Computed values

PBEsol gives Fe<sub>i</sub> in cubic diamond (C) (charge state +1, 1 unpaired electron) (remark: from a small supercell, whose images affect the defect strongly) a distance from Fe to C (the 5th to 6th nearest C) of 1.85 Å, a stretching force constant between Fe and C (the 5th to 6th nearest C) of 16.5 eV/Å², a distance from Fe to C (the 7th nearest C) of 1.86 Å, a stretching force constant between Fe and C (the 7th nearest C) of 15.1 eV/Å², a distance from Fe to C (the 8th nearest C) of 1.94 Å and a stretching force constant between Fe and C (the 8th nearest C) of 14.2 eV/Å².

PBEsol predicts that Fe on C's site in 3C-SiC (F-43m) (charge +1, 1 unpaired electron, Fe relaxed off the site, like an interstitial beside a vacancy) (remark: from a small supercell, whose images affect the defect strongly; rough, as it relaxed to another structure than r2SCAN's; that move may be an artifact of one k-point) has a distance from Fe to C (the nearest C among the neighbors of Fe and of its starting site) of 1.98 Å, a distance from Fe to C (the 2nd to 3rd nearest C among the neighbors of Fe and of its starting site) of 2.03 Å, a distance from Fe to Si (the 3 nearest Si among the neighbors of Fe and of its starting site) of 2.20 Å, a distance from Fe to Si (the 4th to 5th nearest Si among the neighbors of Fe and of its starting site) of 2.36 Å, a distance from Fe to Si (the 6th nearest Si among the neighbors of Fe and of its starting site) of 2.36 Å and a distance from Fe to Si (the 7th nearest Si among the neighbors of Fe and of its starting site) of 3.73 Å.